Al2SbAs [P-4m2], interstitial Cr, an ordered alloy
functional: HSE06
nearest-neighbor Cr-Al distance (charge state +2): 2.78 Å
nearest-neighbor Cr-Al distance (charge state +1): 2.74 Å